Computed values

At the RPBE-D3//r2SCAN+rVV10 level, atomic Cl adsorbed on aminated monoclinic HfO2(001), with 3.8 bridging NH2 and 3.8 bridging OH per nm² (at an adsorbate coverage of 0.95 per square nanometre) (remark: not checked against measurements; the surface is metastable, as it has a lower form) shows an adsorption energy, negative when adsorption is favourable of -1.43 eV and a ΔE_ads relative to ½ Cl2(g) of -0.13 eV.
At the r2SCAN+rVV10 with HSE06 band edges level, carbon replacing arsenic in monoclinic arsenic telluride (Wyckoff position 4i, 3-fold coordinated by Te, average bond length 2.67 Å) (remark: a lower state may be missing; spin-orbit coupling matters here, and is left out; this method missed its lab check) shows a trap level Et − Ev (+/0) of 0.46 eV and a trap depth Ec − Et (+/0) of 0.30 eV.
According to transition-state theory on optB88-vdW//r2SCAN+rVV10, the reaction C4H12NSi* + H2 → C4H13NSi + H* at a full inhibitor layer of bis(dimethylamino)dimethylsilane (bound by SiMe2(NMe2)2 + H* → SiC4H12N* + C2H7N; 2.1 per nm²) on a-SiO2 with a surface OH coverage of 4.1 per nm² (10 Pa gas pressure, 1.45 nm² cell) (remark: r2SCAN+rVV10 missed its lab check on layers' densities and losses; one patch of a glass that a learned potential made; the slab has a lower form) has an Arrhenius activation energy Ea with the adsorbed state as initial state, T = 250 °C of 2.55 eV, a log10 of the forward rate constant from the adsorbed state (s⁻¹) at 250 °C of -13.3, a log10 kr (reverse reaction, kr in s⁻¹) at 250 °C of -1.5, an EA (Arrhenius) for volatile product desorption at 250 °C of 0.76 eV, a log10 of the desorption rate constant of the gaseous product in s⁻¹ at 250 °C of 9.8 and a log10 of the reactive sticking coefficient at 250 °C of -26.6.
At the RPBE + harmonic transition-state theory on rescaled rev-vdW-DF2 geometries and vibrations level, inward hopping of O at the Al termination of RuAl(100) (1.4 O atoms/nm², from the lowest-energy site within 2.15 Å below the surface to the lowest-energy site at a depth of 2.15–4.3 Å) (remark: not checked against measurements) shows a log₁₀(k/s⁻¹) at 200 °C of 3.2, a log₁₀(k/s⁻¹) at 300 °C of 4.9 and a log₁₀(k/s⁻¹) at 400 °C of 6.1.
At the HSE06 level, near-interface V_O, monoclinic HfO2(001) on amorphous SiO2 (mixed Hf/Si coordination (1 Hf, 1 Si), 0.6 Å inside a-SiO2 from interface 2) (remark: one site in one model) shows a spin-only total magnetic moment of the supercell, charge state +1 of 1 μ_B, a minimum Si-Hf distance across the vacancy (q = +1) of 3.67 Å and a largest atomic Hirshfeld spin population, on Si, charge state +1 of 0.56 μ_B.
At the r2SCAN+rVV10 level, single Ga atom on S-deficient freestanding monolayer 1T-PtS2, with a closest pair of S atoms removed from the top and bottom surfaces (remark: not checked against measurements; the empty opening is metastable; leaving the opening costs more) shows an activation energy for penetration of the sheet from its lowest-energy site of 1.28 eV.
At the collision-limit rate theory on CCSD(T)//ωB97X-D3(BJ) level, the gas-phase reaction WOF4 + HCOOH → WO(HCOO)F3 + HF (remark: the same calculation in ωB97M-V missed its lab check on rates; no saddle was found, and the real rate may be far lower) shows an upper limit to log₁₀ k at 100 °C (high-pressure limit, k in cm³ molecule⁻¹ s⁻¹) of -11.1, an upper limit to log₁₀ k at 200 °C (high-pressure limit, k in cm³ molecule⁻¹ s⁻¹) of -10.9, an upper limit to log₁₀ k at 300 °C (high-pressure limit, k in cm³ molecule⁻¹ s⁻¹) of -10.8 and an upper limit to log₁₀ k at 400 °C (high-pressure limit, k in cm³ molecule⁻¹ s⁻¹) of -10.6.
According to HSE06-D3(BJ)//r2SCAN+rVV10, the reaction SiH2Cl2(g) → SiH2Cl* + Cl* (dissociative adsorption; SiH2Cl goes to the Ge atom and Cl to the Si atom) at the two atoms of one dimer (bare Ge and bare Si) on otherwise H-covered Ge(001)-2×1 (2.56 nm² cell) (remark: r2SCAN+rVV10 missed its lab check on barriers; a barrierless path may exist) has a surface reaction barrier from the adsorbed reactant, E_act of 0.10 eV, a transition-state energy relative to the separated reactants of -0.40 eV, a backward reaction barrier of 1.78 eV and an overall activation energy, largest rise from any state to a later one of 0.10 eV.
According to r2SCAN, the 180° (010) wall between ferroelectric domains of Pca21 orthorhombic Hf0.5Zr0.5O2 (with the tetragonal pattern kept and the polar layers in register, cations ordered in planes that alternate along c) (remark: not checked against measurements) has an EDW of 337.5 mJ/m², a barrier for the whole wall to move one step, with oxygen staying in its cation tetrahedron of 47.7 mJ/m² and a polarization change across the domain wall, O staying in its cation tetrahedron of 103.7 μC cm⁻².
According to ωB97X-D3(BJ), the gas-phase reaction Si(CH3)3(NHSi(CH3)3) + Si(OH)3(Si(OH)3) → Si(CH3)3(Si(OH)3) + Si(CH3)3(NHSi(OH)3) (second reactant: a molecular model of an oxygen vacancy, which is an Si-Si bond; surface modeled: silica) has a Δ‡S at 298 K and 1 bar (singlet PES, referenced to separated reactants) of -259.1 J/(mol K) and a zero-point energy of the singlet transition state relative to the separated reactants of 18.6 kJ/mol.
According to rev-vdW-DF2, SiI2_ad → SiI_ad + I_ad on RhSi(011) (MnP-type, Si-terminated, axes b < a < c) (remark: this method missed its lab check) has a forward barrier Ea,fwd, referenced to the adsorbed reactant of 0.35 eV and a transition-state level on the energy profile, with the gas-phase reactant as zero of -2.70 eV.
According to HSE06 on r2SCAN geometries, an O atom (bonded to 2 Ga and 1 Zn; 3.23 Å from the defect) at interstitial H (charge +1; as a hydroxyl; nearest metals In at 2.7 Å, Ga at 2.9 Å, In at 2.9 Å, Ga at 3.2 Å and Ga at 3.3 Å) in amorphous phase of In-Ga-Zn-O with 1:2:1 cation stoichiometry (remark: such values missed their lab check; a learned potential made the glass; includes a lasting rearrangement of the glass) has a ¹⁷O quadrupole coupling C_Q (eQV_zz/h) of 5.93 MHz.
According to HSE06 on r2SCAN geometries, a Zn atom (bonded to 4 O and 1 H; to 4 O without the defect; 1.82 Å from the defect) at interstitial H (charge -1; as H on metal; nearest metals In at 1.8 Å, Zn at 1.8 Å, Ga at 2.8 Å, In at 2.9 Å and Zn at 3.0 Å) in amorphous In-Ga-Zn oxide (In:Ga:Zn = 4:2:3) (remark: such values missed their lab check; a learned potential made the glass; usually not the lowest form at this charge) has a nuclear quadrupole coupling constant C_Q of ⁶⁷Zn of 20.9 MHz.
At the transition-state theory on CCSD(T)//PBE0-D3(BJ) level, the gas-phase reaction SiH3(NsBu2) + NH3 → SiH3(NH2) + HNsBu2 (remark: not checked against measurements; the barrier from the reactants' complex may be much higher) shows a lg(k′/s⁻¹) at 200 °C and 100 Pa coreactant partial pressure, pseudo-first-order of -12.3, a lg(k′/s⁻¹) at 300 °C and 100 Pa coreactant partial pressure, pseudo-first-order of -9.9 and a lg(k′/s⁻¹) at 400 °C and 100 Pa coreactant partial pressure, pseudo-first-order of -8.2.
According to RPBE on rev-vdW-DF2 geometries, one titanium atom on an unsupported 1H-NbS2 monolayer with a pair of sulfur vacancies stacked directly above one another in the two faces (remark: the same calculation in r2SCAN+rVV10 missed its lab check) has a transition-state energy for penetration relative to the free atom of -3.88 eV and an energy of the penetration transition state referenced to the adatom on the pristine sheet of 2.38 eV.
At the rev-vdW-DF2 level, Ru on S's site in free-standing monolayer 2H-MoS2 (remark: such values missed their lab check) shows a trap level Et − Ev (+/0) of 0.15 eV, a trap depth Ec − Et (+/0) of 1.57 eV, a CTL (+1/0) w.r.t. vacuum of -6.01 eV, a trap level Et − Ev (0/-) of 1.56 eV, a trap depth Ec − Et (0/-) of 0.17 eV and a CTL (0/-1) w.r.t. vacuum of -4.60 eV.
At the ωB97M-V/SMD//B3LYP-D4 level, F⁻-induced Si–N bond scission in Si(NH2)2(OH)-NH2 (a cluster representing silicon nitride) in water (3 added explicit waters, c(etchant) = 1 mol/L, along the associative path) (remark: this method missed its lab check; the change with temperature is unreliable; ωB97M-V's Si-N barriers are far below those from measured etch rates) shows a ΔG‡(80 °C, largest rise from reactants or any earlier minimum) of 71.3 kJ/mol and a log10 of the reaction rate per bond in 1/s from the Eyring equation at 80 °C with 1 M etchant of 2.3.
At the HSE06 on r2SCAN geometries level, an O atom (neighbours Zn at 2.10 Å (which has 4 O), In at 2.10 Å (5 O), In at 2.15 Å (5 O); 3.13 Å from the defect) at an O vacancy (charge +1; the missing O was bonded to 4 In; nearest metals In at 1.7 Å, In at 2.4 Å, In at 2.5 Å, In at 2.8 Å and Zn at 3.6 Å) in amorphous InZnO_x (In/Zn = 2/1) (remark: a learned potential made the glass; it may ionize in a larger cell; this form is never the stable one in HSE06) shows an atomic s spin population ρs in the PAW sphere of 0.007 electrons and a np↑ − np↓ within the atomic PAW sphere of 0.058 electrons.
At the r2SCAN ΔSCF level, an In atom (with a share of the trapped electrons; neighbours O at 2.07, 2.11 and 2.12 Å; nearest metal In at 2.77 Å; 1.46 Å from the defect) at an O vacancy (charge 0; the missing O was bonded to 3 In and 1 Zn; nearest metals In at 1.5 Å, In at 2.0 Å, Zn at 2.8 Å, In at 2.8 Å and In at 3.3 Å) in amorphous InGaZnO4 of low density (5.24 g/cm³) (remark: not checked against measurements; a learned potential made the glass) shows an In 3d core-level binding energy shift relative to the In average in the defect-free film of -0.21 eV.
According to rev-vdW-DF2, HCO* dissociation to CO* + H* at the (211) surface of rhodium (remark: this method missed its lab check) has a forward barrier Ea,fwd, referenced to the adsorbed reactant of 0.09 eV.
According to PBEsol on r2SCAN geometries, Co on Pt's site at the intrinsic stacking fault on (111) in platinum (Pt) in Fm-3m, No. 225 (remark: not checked against measurements) has an E_seg at the site nearest the fault plane, negative for binding of 0.046 eV and a segregation energy at the lowest-energy site near the fault (negative = bound) of -0.022 eV.
At the HSE06 level, Heusler Cu2HfAl (remark: not checked against measurements) shows a SF, summed over both spins of 25.7 Å⁻², a mean Fermi velocity vF of 9.40 ×10⁵ m/s and a DOS at EF of 0.247 states/(eV atom).
According to HSE06 ΔSCF on r2SCAN geometries, a substitutional yttrium dopant in diamond cubic silicon (charge +1, atom: Si with 3 Si at 2.35 to 2.36 Å and 1 Y at 2.86 Å, 2.9 Å from the defect) (remark: such values missed their lab check; one k-point can split like atoms by about 0.3 eV; the frozen core may make Si's shifts 10 to 20% too large) has a Si 2p core-level shift relative to the perfect crystal of -0.52 eV.
According to scalar-relativistic Hartree-Fock, the germanium–lanthanum neutral-atom pair in isolation (lowest electronic state found, unrestricted calculation) (remark: unlike r2SCAN's) has a net number of unpaired electrons at 2.4 Å of 3.
According to r2SCAN+rVV10, the reaction aniline → C6H6N* + H* (by C-H scission, on the surface's metal atoms) on TiN (100), bare (slab cell with a surface area of 1.16 nm²) has a Bader net atomic charge of the reacting C at the saddle point of -0.24 e and a Bader net atomic charge of the reacting H at the saddle point of -0.28 e.
At the LC-ωPBE-D3(BJ)/SMD//B3LYP-D4 level, Si–N bond cleavage in Si(NH2)3-NHCH3 (a cluster model of SiCN) by HF in aqueous solution (3 added explicit waters, c(etchant) = 1 mol/L, along the associative path) (remark: this method missed its lab check) shows a free energy of the pre-reaction complex with respect to the isolated reactants at 25 °C of -18.4 kJ/mol, a free energy of the Si–F bond-forming transition state TS1 relative to the isolated reactants at 25 °C of -0.3 kJ/mol, a ΔG(separated reactants → intermediate adduct) at 25 °C of -56.9 kJ/mol, a G(TS2) − G(separated reactants) for the Si–N bond-breaking step at 25 °C of -25.6 kJ/mol and a relative Gibbs energy of the post-reaction complex (25 °C, separated reactants as zero) of -96.6 kJ/mol.
At the r2SCAN+rVV10//rev-vdW-DF2 level, *Al(CH3)2Cl → *Al(CH3)2 + *Cl on Al3Ta(110) (Al-terminated) (remark: the same calculation in rev-vdW-DF2 missed its lab check; the saddle is mainly another motion than the bond's breaking) shows a forward barrier Ea,fwd, referenced to the adsorbed reactant of 0.62 eV and a transition-state level on the energy profile, with the gas-phase reactant as zero of -1.07 eV.
According to r2SCAN, an O atom (bonded to 4 Zn; 3.90 Å from the defect) at interstitial H (charge -1; as H on metal; nearest metals Zn at 1.7 Å, Zn at 1.7 Å, In at 2.8 Å, Ga at 3.0 Å and Zn at 3.4 Å) in amorphous phase of In-Ga-Zn-O with 1:1:4 cation stoichiometry (remark: not checked against measurements; a learned potential made the glass; usually not the lowest form at this charge; without the cell's charged background, about 0.2 eV higher per unit of positive charge; with the core hole its sign may differ) has an initial-state contribution to the O 1s binding energy shift from the average over O atoms in the defect-free film of 0.41 eV and a ΔEB(O 1s, initial state) with respect to the same site in the defect-free cell of 0.00 eV.
According to HSE06 on r2SCAN geometries, an O atom (bonded to 2 Ga and 1 Zn; 3.51 Å from the defect) at interstitial H (charge -1; as a hydroxyl; nearest metals Ga at 2.4 Å, Zn at 2.6 Å, In at 2.8 Å, In at 2.9 Å and Ga at 3.2 Å) in amorphous phase of In-Ga-Zn-O with 1:4:1 cation stoichiometry (remark: such values missed their lab check; a learned potential made the glass; metals trap two of the electrons, and in HSE06 such forms are almost never as stable as charge +1) has a ¹⁷O quadrupole coupling C_Q (eQV_zz/h) of 6.09 MHz.
At the PBE0-D3(BJ)//ωB97X-D3(BJ) level, the gas-phase dissociative electron attachment e⁻ + VO(OiPr)3 → V(OiPr)3⁻ + O (remark: not checked against measurements) shows a thermochemical threshold Eth(0 K) of 5.09 eV.
At the r2SCAN+rVV10 level, the reaction Hf(NMe2)4 → Hf(NMe2)3* + NMe2* (Hf(NMe2)4 = tetrakis(dimethylamido)hafnium) at a full inhibitor layer of methoxytrimethylsilane (bound by SiMe3(OMe) → SiC4H11O* + ½ H2; 2.5 per nm²) on bare Ru(0001) (1.57 nm² cell) (remark: not checked against measurements; from a constrained structure, not a true saddle; the inhibitors move aside, over an unknown barrier) shows a transition-state energy relative to the separated reactants of 0.49 eV, an ETS − EIS, with the adsorbed state as initial state (IS) of 1.23 eV and an increase in TS energy caused by the inhibitor, relative to the uninhibited surface, each at its best site of 3.69 eV.
At the r2SCAN+rVV10//rev-vdW-DF2 level, the step in which adsorbed CH2CH and adsorbed O react to give adsorbed C2H2 and adsorbed OH on Mo(111) (remark: not checked against measurements) shows a reaction energy with each species adsorbed separately of -0.28 eV.